DFT results

Formula	Space group	System	Theory	Remark	Result
beta-Ga2O3	C2/m	Si on Ga's site next to a vacancy of Ga, charge -1, spin 1/2, on the Ga site with 4 O at a mean 1.84 Å and the Ga site with 4 O at a mean 1.84 Å, about Cs symmetry, nucleus: Ga with 4 O at 1.83 to 1.87 Å, 4.14 Å from the atom with the most spin, mean of 2 alike	r²SCAN on HSE06 geometries	this charge is never the stable one	spin density integrated over the atom's Voronoi cell 0.000 electrons
monoclinic HfO2	P21/c	vacancy of O next to a vacancy of O, charge -1, spin 1/2, on the O site with 4 Hf at a mean 2.20 Å and the O site with 4 Hf at a mean 2.20 Å, about Ci symmetry, nucleus: Hf with 5 O at 2.05 to 2.25 Å, with the most spin, mean of 2 alike	r²SCAN on HSE06 geometries	-	spin density integrated over the atom's Voronoi cell 0.269 electrons
4H-SiC	P6<sub>3</sub>mc	B<sub>C</sub> center, 4H polytype, charge +1, spin 1, on the quasi-cubic site of C, about Cs symmetry, nucleus: Si with 3 C at 1.87 to 1.88 Å and 1 B at 2.01 Å, 2.01 Å from the atom with the most spin	DD-PBE0 on HSE06 geometries	the ground state is unsure	spin density integrated over the atom's Voronoi cell 0.077 electrons
diamond cubic Si	Fd-3m	V<sub>Si</sub>-C<sub>Si</sub> complex, charge +1, spin 1/2, about C3v symmetry, nucleus: Si with 4 Si at 2.35 to 2.38 Å, 3.4 Å from the atom with the most spin, mean of 3 alike	HSE	sensitive to the k-mesh	spin density integrated over the atom's Voronoi cell 0.048 electrons; integrated s spin density inside the atomic PAW sphere 0.004 electrons; spin-up minus spin-down p occupation in the atom's PAW sphere 0.020 electrons; atomic d spin population ρ<sub>d</sub> (PAW sphere) 0.001 electrons
beta-Si<sub>3</sub>N<sub>4</sub>	-	C<sub>N</sub> center, charge 0, spin 1/2, on the N site with 3 Si at a mean 1.73 Å, about C3h symmetry, nucleus: Si with 4 N at 1.73 to 1.74 Å, 3.38 Å from the atom with the most spin, mean of 6 alike	PBEsol on HSE06 geometries	-	spin density integrated over the atom's Voronoi cell 0.001 electrons
hexagonal La<sub>2</sub>O<sub>3</sub>	-	V<sub>La</sub>-N<sub>O</sub> complex, charge +1, spin 1/2, on the O site with 4 La at a mean 2.39 Å, about C1 symmetry, nucleus: La with 6 O at 2.34 to 2.56 Å and 1 N at 3.26 Å, 3.26 Å from the atom with the most spin	HSE	-	spin density integrated over the atom's Voronoi cell 0.002 electrons; atomic d spin population ρ<sub>d</sub> (PAW sphere) 0.001 electrons; f-electron spin density integrated over the atomic PAW sphere 0.001 electrons
zinc blende GaAs	F-43m	F<sub>As</sub> center, charge +1, spin 1/2, about Cs symmetry, nucleus: Ga with 3 As at 2.40 to 2.42 Å, 4.21 Å from the atom with the most spin	HSE	this charge is never the stable one	spin density integrated over the atom's Voronoi cell 0.074 electrons; integrated s spin density inside the atomic PAW sphere 0.003 electrons; spin-up minus spin-down p occupation in the atom's PAW sphere 0.037 electrons; atomic d spin population ρ<sub>d</sub> (PAW sphere) 0.001 electrons
zinc blende SiGe	F-43m	H<sub>i</sub>-V<sub>Si</sub> complex, an ordered alloy, charge 0, spin 1/2, about Cs symmetry, nucleus: Ge with 4 Si at 2.40 to 2.41 Å, 3.96 Å from the atom with the most spin, mean of 2 alike	DD-PBE0 on HSE06 geometries	-	spin density integrated over the atom's Voronoi cell 0.036 electrons
quartz (SiO<sub>2</sub>)	P3<sub>2</sub>21	Al<sub>Si</sub> center, charge 0, spin 1/2, about C1 symmetry, nucleus: Si with 4 O at 1.59 to 1.67 Å, 1.67 Å from the atom with the most spin	PBEsol on HSE06 geometries	HSE06, which gave the structure, may spread the hole too far	spin density integrated over the atom's Voronoi cell -0.005 electrons
zinc-blende GaP	F-43m	interstitial Ga, charge +2, spin 1/2, about Td symmetry, nucleus: Ga with 4 P at 2.41 Å and 6 Ga at 2.87 Å, part of the defect and with the most spin	PBEsol on HSE06 geometries	-	spin density integrated over the atom's Voronoi cell 0.196 electrons